Calculated properties

Calculations on the reaction CH3CH(CH3)CH3* → CH3C(CH3)CH3* + H* on N-terminated ε-TaN(10-11) with optB88-vdW//rev-vdW-DF2 (remark: not checked against measurements) yield a reaction energy relative to isolated adsorbed species, without coadsorbate interactions of -0.53 eV.
Calculations on the dissociation of adsorbed Ti(C2H5)Cl3 into adsorbed TiCl3 and C2H5 on the Al-terminated Al3Ti(110) surface with rev-vdW-DF2 (remark: this method puts whole depositions too far uphill) yield a reaction energy relative to isolated adsorbed species, without coadsorbate interactions of 0.36 eV.
Calculations on the dissociation of adsorbed Al(C2H5)2F into adsorbed Al(C2H5)F and C2H5 on the Al-terminated Al3Ta(110) surface with rev-vdW-DF2 (remark: this method puts whole depositions too far uphill) yield a reaction energy relative to isolated adsorbed species, without coadsorbate interactions of 0.23 eV.
With RPBE//r2SCAN+rVV10, we obtain for the reaction Ru(tmm)(CO)3 → Ru(tmm)(CO)2* + CO* (and then CO leaves to the gas; Ru(tmm)(CO)3 = tricarbonyl(trimethylenemethane)ruthenium) on amorphous-like RuO2 layer on Ru(0001) with 3.8 surface OH per nm² (modelling Ru's native oxide) (simulation cell cross-section 1.57 nm²) (remark: not checked against measurements; its electronic state is in doubt; one patch of a glass that a learned potential made) a ΔE, separated reactants → adsorbed products, annealed surface of 1.49 eV, an energy of the separated products relative to the separated reactants, with surface annealing of 2.00 eV and an energy required to desorb the gaseous product of 0.51 eV.
Calculations on the CH3CHCH2_ads → CH3CHCH_ads + H_ads step on the Ru/Si-terminated surface of CsCl-type RuSi(110) with RPBE//rev-vdW-DF2 (remark: not checked against measurements) yield a reaction energy relative to isolated adsorbed species, without coadsorbate interactions of 0.45 eV.
With optB88-vdW//r2SCAN+rVV10, we obtain for the reaction MoF6 → MoF5* + F* at a full inhibitor layer of acetic acid (bound by AcOH + OH* → C2H3O2* + H2O; 5.4 per nm²), less one molecule per cell, on amorphous Al2O3 with 7.2 OH per nm² (1.11 nm² cell) (remark: not checked against measurements; one patch of a glass that a learned potential made; other bonds change too; the reference layer relaxed to a lower form; the slab has a lower form) an energy of the adsorbed products relative to the separated reactants of 0.75 eV.
With optB88-vdW//rev-vdW-DF2, we obtain for bond cleavage in HCOOH* yielding HCOO* and H* on the (0001) facet of Ru after preadsorption of 1.9 C5H4Et per nm² (cell cross-section 1.59 nm^2) (remark: not checked against measurements) a reaction energy relative to isolated adsorbed species, without coadsorbate interactions of -1.27 eV.
With RPBE//rev-vdW-DF2, we obtain for CH2CHCHCH2* → CH2CHCCH2* + H* on Rh(111) (remark: not checked against measurements) a reaction energy relative to isolated adsorbed species, without coadsorbate interactions of 0.10 eV.
Calculations on the reaction Hf(NH2)I* → Hf(HI)(NH)* on Hf/N-terminated HfN(100) with rev-vdW-DF2 (remark: this method puts whole depositions too far uphill; the program warned about an electronic state) yield a reaction energy relative to isolated adsorbed species, without coadsorbate interactions of 2.40 eV.
Calculations on CF2O* → CF2* + O* on Ir(111) with RPBE//rev-vdW-DF2 (remark: not checked against measurements) yield a reaction energy relative to isolated adsorbed species, without coadsorbate interactions of 0.03 eV.
With r2SCAN+rVV10, we obtain for the reaction C2H5* → H* + C2H4(g) (β-hydride elimination; the group's β H atom goes to a surface Ge atom that is two bonds from its site) at the two atoms of one dimer (Ge-C2H5 and Ge-H) on otherwise clean Ge(001)-2×1 (2.56 nm² cell) (remark: not checked against measurements) a reaction energy with products at infinite separation of 1.97 eV, a reaction energy to the adsorbed products, before desorption of 1.28 eV and an energy of desorption of the gaseous product of 0.69 eV.
Calculations on the reaction P=O + H2O → P(OH)-OH of one molecule with one P=O bond in BPSG oxide with atomic ratios B/Si = 3/14 and P/Si = 2/14 (simulation cell Si28B6P4O75) (reaction at one representative 1.45 Å bond, the attacked phosphorus lying 1.45, 1.56, 1.57 and 1.61 Å from its four bonded O atoms, the double-bonded oxygen joined to 1 P) with r2SCAN on r2SCAN+rVV10 geometries (remark: the same calculation in r2SCAN+rVV10 missed its lab check on reaction energies; the glass is a bond-switching model) yield a ΔE_r with respect to the isolated gas molecule and the empty glass host (exothermic if < 0) of 0.06 eV.
Calculations on Mo(NH)Cl* dissociation to MoNCl* and H* on the Mo/N termination of β-Mo2N(001) with rev-vdW-DF2 (remark: this method puts whole depositions too far uphill) yield a reaction energy relative to isolated adsorbed species, without coadsorbate interactions of 0.04 eV.
With r2SCAN on r2SCAN+rVV10 geometries, we obtain for the reaction Si-CH3 + NH3 → Si-NH2 + CH4 of one molecule with one Si-CH3 bond in organosilicate glass (SiCOH) with one methyl group to each Si (modelled as Si22C22O33H66) (at one 1.85 Å bond picked as typical, with the attacked Si bonded to 3 O and 1 C, and the leaving C to 3 H and 1 Si at angles of 110°, 111° and 112° to the bond) (remark: the same calculation in r2SCAN+rVV10 missed its lab check on reaction energies; the glass is a bond-switching model) an E_products − E_reactants (free molecule and empty glass as reactants, byproduct removed to the gas phase) of -0.74 eV.
Calculations on the reaction O-H* + HfCl4 → O-HfCl3* + HCl at a full inhibitor layer of butylamine (bound by BuNH2 + OH* → C4H10N* + H2O; 4.2 per nm²), less one molecule per cell, on a-HfO2 with an OH site density of 6.7 sites/nm² (simulation cell cross-section 1.19 nm²) with ωB97M-V//r2SCAN+rVV10 (remark: not checked against measurements; one patch of a glass that a learned potential made) yield an energy of the adsorbed products relative to the separated reactants of -1.16 eV.
With rev-vdW-DF2//r2SCAN+rVV10, we obtain for the reaction [C6H6N]* + Mo(NtBu)2(NMe2)2 → NMe2* + [C6H6N]Mo(NtBu)2(NMe2)* (Mo(NtBu)2(NMe2)2 = bis(tert-butylimido)bis(dimethylamido)molybdenum) at a full inhibitor layer of aniline (bound by aniline → C6H6N* + ½ H2; 2.6 per nm²), less one molecule per cell, on bare Mo(110) (1.54 nm² cell) (remark: not checked against measurements) an energy of the adsorbed products relative to the separated reactants of -1.52 eV.
Calculations on AlHCl(a) → AlCl(a) + H(a) on IrAl(110)-Al/Ir with r2SCAN+rVV10//rev-vdW-DF2 (remark: this method puts whole depositions too far uphill; a bond is so stretched that an adsorbate may be little more than its pieces) yield a reaction energy relative to isolated adsorbed species, without coadsorbate interactions of -0.10 eV.
Calculations on the reaction [CHO2]* + Ru(tmm)(CO)3 → [CHO2]Ru(tmm)(CO)2* + CO (Ru(tmm)(CO)3 = tricarbonyl(trimethylenemethane)ruthenium) at a full inhibitor layer of HCOOH (bound by HCOOH + OH* → CHO2* + H2O; 1.4 per nm²) on methylated amorphous SiO2 with 2.8 Si-CH3/nm² and 1.4 OH/nm² (model of SiOCH) (simulation cell cross-section 1.45 nm²) with ωB97M-V//r2SCAN+rVV10 (remark: not checked against measurements; one patch of a glass that a learned potential made; the slab may have a lower form) yield an energy of the adsorbed products relative to the separated reactants of 0.81 eV and a reaction energy including product desorption, relative to the separated reactants of 0.90 eV.
Calculations on the reaction ScCpCl* → ScCl* + (Cp)* on Sc/Si-terminated ScSi(010) (axes c < a < b) with r2SCAN+rVV10//rev-vdW-DF2 (remark: this method puts whole depositions too far uphill; the program warned about an electronic state) yield a reaction energy relative to isolated adsorbed species, without coadsorbate interactions of 1.08 eV.
Calculations on the AlH3* + RhCl3* → AlH3Cl* + RhCl2* step on the (110) surface of RhAl with mixed Al/Rh termination with RPBE//rev-vdW-DF2 (remark: this method puts whole depositions too far uphill) yield a reaction energy relative to isolated adsorbed species, without coadsorbate interactions of -1.31 eV.
Calculations on the reaction Ti(CH3CH(CH3)O)3(NH3)* → Ti(CH3CH(CH3)O)2(NH3)* + CH3CH(CH3)O* on N/Ti-terminated TiN(100) with r2SCAN+rVV10//rev-vdW-DF2 (remark: this method puts whole depositions too far uphill) yield a reaction energy relative to isolated adsorbed species, without coadsorbate interactions of 0.96 eV.
Calculations on the reaction O-H* + Hf(NO3)4 → O-Hf(NO3)3* + HNO3 on hydroxylated monoclinic ZrO2 (-111) surface with a bridging OH density of 4.5 nm⁻² (simulation cell cross-section 1.33 nm²) with rev-vdW-DF2//r2SCAN+rVV10 (remark: not checked against measurements) yield an energy of the adsorbed products relative to the separated reactants of -1.59 eV, a reaction energy including product desorption, relative to the separated reactants of -0.75 eV, an energy of the separated products relative to the separated reactants, with surface annealing of -1.22 eV and an energy required to desorb the gaseous product of 0.83 eV.
With optB88-vdW//rev-vdW-DF2, we obtain for the reaction AlH(CH3)* → AlH* + CH3* on Al/Co-terminated CoAl(110) (remark: this method puts whole depositions too far uphill) a reaction energy relative to isolated adsorbed species, without coadsorbate interactions of 0.70 eV.
With r2SCAN+rVV10//rev-vdW-DF2, we obtain for CH3N(ads) → CH3(ads) + N(ads) on Si-terminated tetragonal MoSi2(112) (remark: not checked against measurements; the surface itself rearranges) a reaction energy relative to isolated adsorbed species, without coadsorbate interactions of -0.84 eV.
Calculations on the etch step *PtF2 + *F → PtF3(g) (the Pt is an adatom, and takes F from the terrace) on Pt(111) with a terrace F density of 0.9 per nm² (1.07 nm^2 surface supercell) with RPBE//r2SCAN+rVV10 (remark: not checked against measurements; its electronic state is in doubt; the open-shell product is less sure) yield a ΔE_rxn (to separated products) of 1.70 eV and a ΔE_des of the gaseous product of 2.22 eV.
Calculations on the reaction acac* → CH3C(O)CC(CH3)O* + H* on Al/Ni-terminated NiAl(110) (acac: acetylacetonate) with optB88-vdW//rev-vdW-DF2 (remark: not checked against measurements) yield a reaction energy relative to isolated adsorbed species, without coadsorbate interactions of 0.07 eV.
Calculations on the reaction AlBr3* → AlBr2* + Br* on Al/Sc-terminated Al3Sc(111) with rev-vdW-DF2 (remark: this method puts whole depositions too far uphill) yield a reaction energy relative to isolated adsorbed species, without coadsorbate interactions of -0.21 eV.
With RPBE//r2SCAN+rVV10, we obtain for the reaction SiH2* → SiH* + H* (decomposition of an adsorbed fragment; the group's H moves to a surface Si atom that is bonded to its site) bridging neighbouring atoms of two dimers in one row (Si and Ge) on otherwise clean Si(001)-2×1 (2.36 nm² cell) (remark: not checked against measurements; a state with two lone dangling bonds may have a lower, spin-polarized form) an energy of reaction of -0.02 eV.
Calculations on the reaction N2* → 2 N* on Al-terminated γ-TiAl(110) with r2SCAN+rVV10//rev-vdW-DF2 (remark: not checked against measurements; the slab's lower magnetic state isn't used) yield a reaction energy relative to isolated adsorbed species, without coadsorbate interactions of -3.25 eV.
Calculations on the reaction Mo((CH3)3CN)2(N(CH3)2)* → Mo((CH3)3CN)(N(CH3)2)* + (CH3)3CN* on Si-terminated Mo3Si(110) with r2SCAN+rVV10//rev-vdW-DF2 (remark: this method puts whole depositions too far uphill) yield a reaction energy relative to isolated adsorbed species, without coadsorbate interactions of -0.54 eV.
With ωB97M-V//r2SCAN+rVV10, we obtain for the reaction Si-H* + Hf(MeCp)2Me2 → Si-Hf(MeCp)2Me* + CH4 (Hf(MeCp)2Me2 = dimethylbis(methylcyclopentadienyl)hafnium) on Si(100)-(2×1), with one H on each dimer atom (1.18 nm² cell) (remark: not checked against measurements) an energy of the adsorbed products relative to the separated reactants of -1.43 eV, a reaction energy including product desorption, relative to the separated reactants of -1.22 eV and an energy required to desorb the gaseous product of 0.22 eV.
With rev-vdW-DF2, we obtain for the surface reaction CH3C(CH2)(CH3)N_ads → CH3C(CH3)N_ads + CH2_ads over W(110) (remark: not checked against measurements) a reaction energy relative to isolated adsorbed species, without coadsorbate interactions of -0.38 eV.